Computed values

According to EAM (force field), Ag1 Au3 Cu2 (C2/m) (remark: doubtful: the cell and its end members may not have kept one structure) has a ΔE_mix vs. P4/mmm AuCu and P4/mmm AuAg of 13.53 meV/atom.